Simulation summary

| Formula | Space group | Case | Theory | Remark | Electron effective mass [m₀] |
|---|---|---|---|---|---|
| SnZnO2 | P4mm | at 6 GPa | optB88-vdW+U | - | 0.40 |
| MgWO₄ (magnesium tungsten oxide) | No. 141 | - | PBEsol | - | 1.62 |
| Ba2BiTaO6 | R-3 | +1% uniaxial strain along [1-100] | PBE | doubtful: the cells may differ in a second way, such as a distortion that only some of them made, so their differences needn't come from the stated change | 0.49 |
| Al2Sc3N5 | C2/m | - | revPBE | - | 0.34 |
| Zn₂HgCd₃Te₆ | No. 156 | at 1.5 GPa | SCAN | - | 0.06 |
| GeBi₂Te₄ | - | two-dimensional crystal, +2% uniaxial strain along a shortest lattice vector | PBE | doubtful: the gap is so narrow that the bands may be inverted | 0.09 |
| SnTiCa₂O₆ | No. 225 | - | LDA | doubtful | 2.10 |
| ZnHgMgTe₃ | No. 20 | - | GLLB-SC | - | 0.12 |
| BiLiBr₄ | - | two-dimensional crystal, +0.5% biaxial strain in its plane | LDA+SOC | - | 0.48 |
| PtHf₃S₈ | No. 10 | - | LDA | - | 0.66 |
| SrZnNF | P4/nmm | - | PBE | - | 0.30 |
| AlInSc₂N₄ | No. 65 | - | PBE | doubtful | 0.29 |
| ScGeSe2I | I-4m2 | - | PBEsol | - | 0.21 |
| AlTaO4 | Cmc21 | +4.5% shear strain between [001] and [010] | r2SCAN | doubtful | 2.28 |
| ZnCd₃Te₂Se₂ | No. 6 | -2.25% biaxial strain in the (001) plane | PBE+D4 | - | 0.06 |
| InGa4YN6 | P3m1 | -0.5% biaxial strain in the (0001) plane | GLLB-SC | - | 0.18 |
| GeSi3 | P3m1 | - | r2SCAN | - | 0.28 |
| wurtzite aluminum nitride | No. 186 | -2% uniaxial strain along [0001] | GLLB-SC | - | 0.32 |
| AlAuHf | No. 216 | - | optB88-vdW | - | 0.33 |
| TiFe₂BaO₆ | No. 146 | -1% uniaxial strain along [0001] | PBEsol | doubtful | 5.17 |
| Bi₄Ti₃O₁₂ (bismuth titanate) | No. 12 | at 12 GPa | PBE | - | 0.60 |
| AlGa₃N₄ | No. 166 | - | PBE | - | 0.26 |
| Ga3PAs2 | Cc | +2.25% biaxial strain in the (010) plane | r2SCAN | - | 0.06 |
| ScN (scandium mononitride) | No. 194 | - | GLLB-SC | - | 0.45 |
| NaAsSeTe | No. 156 | - | AM05 | - | 0.26 |
| Zn₃SSe₂ | No. 156 | - | PBE+D3(BJ) | - | 0.13 |
| SnSiO₄ | No. 3 | +2% uniaxial strain along [010], other dimensions held | PBEsol+D3 | - | 0.47 |
| Li₁₆Sb₂N₈O | No. 148 | - | PW91 | - | 0.43 |
| Zn₃HgS₄ | No. 156 | -0.75% biaxial strain in the (0001) plane | LDA | - | 0.10 |
| Cd₇S₅Se₂ | No. 160 | - | r2SCAN | - | 0.13 |
| LaTaO4 | P-4m2 | - | revPBE | - | 0.85 |
| Sc2AlGaSb4 | P3m1 | - | PBE | doubtful | 1.05 |